Calculated properties

According to HISS, interstitial H near the interface of Al2O3 on As-terminated In0.5Ga0.5As(001) (interface 2: Al2O3/bottom In0.5Ga0.5As(001) face, termination: As, depth into In0.5Ga0.5As: 1.6 Å, bonded neighbors: 1 As (charge +1), 1 As (charge -1)) (remark: one site in one model; not converged with the cell's size; the same calculation in HSE06 missed its lab check) has an E(+1/-1) − E_V, with E_V of In0.5Ga0.5As of 0.70 eV.